First-principles data

With rev-vdW-DF2//r2SCAN+rVV10, we obtain for MoO2Cl2 adsorbed on a full inhibitor layer of butylphosphonic acid (bound by BuPO3H2 + OH* → PC4H10O3* + H2O; 0.7 per nm²) on methylated amorphous SiO2 (a model of SiOCH), with 2.8 Si-CH3 and 1.4 OH per nm² (1.45 nm² cell) (remark: not checked against measurements; one patch of a glass that a learned potential made; the slab may have a lower form) an adsorption energy for molecular (undissociated) adsorption, negative if favourable of -0.85 eV. Calculations on tetrakis(dimethylamido)hafnium adsorbed on a full inhibitor layer of ethanol (bound by EtOH → C2H5O* + ½ H2; 5.7 per nm²), less one molecule per cell, on bare Ru(0001) (1.57 nm² cell) with rev-vdW-DF2//r2SCAN+rVV10 (remark: not checked against measurements; the inhibitors move aside, over an unknown barrier) yield an adsorption energy for molecular (undissociated) adsorption, negative if favourable of -0.27 eV.